First-principles data

Compound  Space group  Case  Functional  Result
Nb6Mn5Ru  Immm, No. 71  V_Nb^0 center (next to 6 Mn, 6 Nb and 2 Ru), 24-atom cell, from the pure elements  MACE-MPA-0 (machine-learned potential)  formation energy 3.03 eV
Nb5S2  I4/mmm, No. 139  -  DFT (PBEsol)  V/N 16.5 A^3/atom
HfZrSSe3  Cm, No. 8  sheet, 1 layer  HSE06@PBE  EA 4.77 eV
MgWPt2  P4/mmm, No. 123  V_Pt^0 center, 32-atom cell  HISS  density of states within about 0.4 eV of the Fermi energy 0.351 states/eV per atom